Calculated properties

When monoclinic FeAlO4H (#12) is calculated with r²SCAN+rVV10, the E_form is -2.02 eV/atom.
When NaCaGa4As4 (P-3m1) is calculated with DFT-r2SCAN, the E_form is -0.60 eV/atom.
When orthorhombic BaCs2Br4 (#55) is calculated with r²SCAN+rVV10, the E_form is -2.23 eV/atom.
When trigonal Au2CuTlS2 (#162) is calculated with DFT-HSE06, the E_form is -0.26 eV/atom.
When tetragonal VPrO4 (#141) is calculated with DFT-r2SCAN, the E_form is -3.23 eV/atom.
In experiments on NaCN (cubic, Fm-3m), the formation enthalpy is -90 kJ/mol, or -0.311 eV/atom (298 K). When antiferroelectric NaCN is calculated with DFT-HSE06, the E_form is -0.19 eV/atom.
When tetragonal BeCN2 (#122) (spin polarisation off) is calculated with DFT-r2SCAN, the E_form is -0.53 eV/atom.
We ran DFT-HSE06 on rhombohedral Bi2PtPdLa2 (#160) and found that its E_form is -1.23 eV/atom.